Formula	Symmetry	System	Theory	Result
In2GaAlN4 (indium gallium aluminum nitride)	No. 7	biaxial ε_∥ = -0.8%, (001) plane	DFT-PBEsol	longest N–X distance (X = first-shell neighbor) 2.151 Å; ε_zz (z normal to the (001) plane) 0.442 %
WMoN2	Imm2	-	DFT-PBEsol	longest N–X distance (X = first-shell neighbor) 2.178 Å
Sb4N3F3	C2/m	at 6 GPa	DFT-PBEsol	longest N–X distance (X = first-shell neighbor) 2.951 Å; ΔV/V_0 -9.300 %
ordered In0.5Al0.5N	No. 33	+1% uniaxial deformation along [010]	DFT (r2SCAN)	longest N–X distance (X = first-shell neighbor) 1.904 Å; average lateral strain -0.288 %